First-principles data

## AuPbY [P63/mmc], lattice parameters set to YCuPb values
HSE results
theoretical bandgap: 0.00 eV